crystal; space group; method; result
Mn4O7F; #7; r2SCAN+U; "saturation magnetic polarisation Js 1.31 T; spin polarization of the density of states at the Fermi level 100 %"
SrMgAg2Ge; #44; DFT (r2SCAN); heat of formation -0.3 eV atom⁻¹
Ce2Ir3Ge5; #72; DFT (r2SCAN); unsigned on-site spin magnetic moment (Ce, w/ SOC) 0.82 μ_B
La2Y3Au4; #14; DFT (r2SCAN); heat of formation -0.8 eV atom⁻¹
SrIn3Ga; I4mm; DFT (r2SCAN); Fermi-level density of states 0.19 per eV per atom
Mg2RuIn; Immm; DFT (r2SCAN); "NN Mg–Ru separation 2.70 Å; NN Ru–In separation 2.81 Å"
Ni2VSe4; #111; r2SCAN+rVV10; "elastic tensor component C11 83.6 GPa; elastic tensor component C12 15.9 GPa; elastic tensor component C13 11.8 GPa; elastic tensor component C33 28.6 GPa; elastic tensor component C44 6.5 GPa; elastic tensor component C66 16.4 GPa"
Mo6Ni3IrN2; #4; DFT (r2SCAN); atomic volume 12 A^3/atom